Computed values

Crystal & Case & Functional & Remark & Fluorine binding energy (positive when bound, relative to the free atom) for a charge-conserving reaction at q = +1 [eV] & Binding energy (positive if bound) relative to a free F atom (Fermi level at the VBM of monoclinic HfO2) [eV] & Binding energy (positive if bound) relative to a free F atom (Fermi level at mid-gap of monoclinic HfO2) [eV] \\
\hline
an O vacancy with added F near the interface of monoclinic HfO2(001) on amorphous SiO2 & 2.0 Å into the amorphous SiO2 from interface 1 & r²SCAN & one site in one model; not checked against measurements & 7.06 & 3.63 & 5.93 \\